Simulation summary

With r²SCAN, we obtain for Hf$_6$NiGa$_2$ (space group P-62m, #189) a mass density of 12.21 g/cm3, an energy above the convex hull of competing phases of -3 meV atom⁻¹, an E$_{coh}$ per atom of 5.81 eV atom⁻¹ and a DOS at E$_F$ of 0.86 per eV per atom.
Calculations on Tm$_5$TaN$_6$ (space group C2/m, #12) with r²SCAN (remark: 4f levels left out) yield a theoretical E$_g$ of 0.0 eV.